Simulation summary

Calculations on the transition state for the abstraction channel leading to SiH(CH2)(CH3)2 + H2O in the gas-phase reaction of SiH(CH3)3 with OH (on the doublet potential energy surface) with ωB97X-D3(BJ) yield an abs(ν_imag) of 585 cm^-1, a Σq_Hirshfeld (atoms of reactant 1) of 0.08 e and an α minus β electron population on the first reactant's atoms of 0.35.

Calculations on the reaction AlBr* + H* → Al* + HBr* on Mo(111) with rev-vdW-DF2 (remark: this method puts whole depositions too far uphill) yield a reaction energy with each species adsorbed separately of 1.99 eV.

Calculations on w-ZnO:Ca with Ca at 8.33% of cation sites (single-domain (0001) epitaxial film, +2% biaxial strain, alloy modeled by one Zn44Ca4O48 SQS) with LDA (remark: the same calculation in r2SCAN+rVV10 missed its lab check) yield an effective d33 of a film clamped by its substrate, along the film normal of 11.30 pm/V.

With ωB97M-V//ωB97X-D3(BJ), we obtain for the gas-phase ion-pair formation e⁻ + Si(NMe2)(OMe) → Si(OMe)⁺ + NMe2⁻ + e⁻ (remark: not checked against measurements) a reaction threshold energy from thermochemistry at 0 K of 9.56 eV.

Calculations on the gas-phase dissociative electron attachment e⁻ + Si(OH)2(OEt)2 → Si(OH)2(OEt)⁻ + OEt with PBE0-D3(BJ)//ωB97X-D3(BJ) (remark: not checked against measurements; a structure keeps a stray imaginary mode) yield a reaction threshold energy from thermochemistry at 0 K of 3.72 eV.

Calculations on thermal ALD of NiAl on Al/Ni-terminated NiAl(110) from Ni(EtCp)2, then Al(CH3)2Cl, then H2 (doses: 10 Pa for 2 s then 100 Pa for 10 s then 100 Pa for 10 s, with 5 s purges) with a mean-field microkinetic model on r2SCAN+rVV10//rev-vdW-DF2 (worse than guessing on published processes) (remark: this model missed its lab check; growth from the precursor alone may be false; the model has no sink for the precursor's carbon, so any that stays limits growth; the cycles deposit an excess of the co-reactant's metal, with solid Al4C3 favoured) yield a net areal density of Al atoms added per cycle at 300 °C of 1.3 atoms/nm² and a net areal density of Ni atoms added per cycle at 300 °C of 0.0050 atoms/nm².

With ωB97M-V//ωB97X-D3(BJ), we obtain for the abstraction NiCl2(g) + CH3(g) → NiCl(g) + CH3Cl(g) (remark: this method missed its lab check on activation energies) a transition-state enthalpy at 298 K (relative to the separated reactants, doublet path, step 1 of 2) of -34.7 kJ/mol.

With ωB97M-V/SMD//B3LYP-D4 with 12 explicit outer waters plus a DLPNO-CCSD(T) correction found without them, we obtain for aqueous complex formation ([Zn(H2O)6]^2+ + H3SiO4^- = [Zn(H3SiO4)(H2O)5]^+ + H2O) (ligand, in any protonation state: silicate) (remark: the same calculation in ωB97M-V/SMD missed its lab check; the method's mean absolute error on like measurements is 2.3 log units) a log10 K_assoc at T = 25 °C of 3.5.

Calculations on the reaction Hf-O + HBr → Hf-Br + H-O of one molecule with one Hf-O bond in HfO2 with an amorphous structure (at one 2.12 Å bond picked as typical, with the attacked Hf bonded to 6 O, and the leaving O to 4 Hf at angles of 89°, 102° and 137° to the bond, in the product) with r2SCAN+rVV10 (remark: a learned potential made the glass; other bonds change too; the molecule falls apart with no barrier) yield a distance between the attacked Hf and the leaving O of 3.46 angstrom, a Hf(attacked)–Br(molecule) distance of 2.55 angstrom, a Br(molecule)–H(transferred) distance of 2.15 angstrom and an O(leaving)–H(transferred) distance of 0.98 angstrom.

With r2SCAN+rVV10, we obtain for MoCl5 adsorbed on bare TiC(100) (1.21 nm² cell) a shortest distance from the molecule's Mo to the surface's C of 2.03 angstrom, a shortest distance from the molecule's Cl to the surface's Ti of 2.45 angstrom, an adsorption-induced elongation of the molecule's longest-stretched Mo-Cl bond of 8 % and a net Bader charge on the adsorbed molecule of -0.96 e.

Calculations on SiH2N(CH3)2 on Si-terminated CoSi2(111) with r2SCAN+rVV10//rev-vdW-DF2 (remark: the same calculation in rev-vdW-DF2 missed its lab check) yield an energy of formation from CH4(g), NH3(g), SiH4(g) and H2(g) of -0.18 eV.

Calculations on 1/6[11-2](111) slip in AlP [F-43m] (glide set, on the plane adjacent to a pre-existing intrinsic stacking fault, as in twinning) with HSE06 on r2SCAN geometries (remark: not checked against measurements) yield an unstable stacking energy measured from the perfect lattice, with relaxation only perpendicular to the slip plane of 1490 mJ/m² and a generalized stacking fault energy (GSFE) at the end of the slip path, referenced to the perfect crystal, relaxed only normal to the fault plane of 14.8 mJ/m².

Calculations on phosphorus atoms randomly occupying cobalt lattice sites in Co [P63/mmc] (3.1 defects per 100 lattice sites, initialized ferromagnetically) with GGA-PBEsol yield a typical nearest-neighbor distance d(P–P) of 3.71 angstrom, a typical dNN(P→Co) of 2.40 angstrom and a typical nearest-neighbor distance d(Co–Co) of 2.42 angstrom.

With PBE0-D3(BJ)//ωB97X-D3(BJ), we obtain for the gas-phase dissociative ionization e⁻ + InH2(NH2) → InH2 + NH2⁺ + 2 e⁻ (remark: not checked against measurements) a reaction threshold energy from thermochemistry at 0 K of 14.25 eV.

With r²SCAN, we obtain for an N dangling bond (backed by two Ga and one Al) near the interface of Si3N4 on the polar faces of Al0.25Ga0.75N (0.8 Å into the Al0.25Ga0.75N from interface 2, the N face, (000-1), of Al0.25Ga0.75N against Si3N4, total charge 0, reaction: N• + H2 → N-H + H) (remark: one path at one site in one model; the released atom ends up bonded, not free; not checked against measurements) an energy of the final state relative to the initial state of -0.56 eV.

With HSE06 on r2SCAN+rVV10 geometries, we obtain for Ti-doped monoclinic HfO2 (P21/c) with 6.25% of cation sites substituted (in-plane cell vectors of the polar phase's (111) plane scaled by -1% biaxial strain, own orientation of lowest energy, one special quasi-random Hf30Ti2O64 cell) (remark: not checked against measurements; the monoclinic phase is strongly distorted) a ΔE relative to the polar Pca2_1 film of -23.3 meV per formula unit.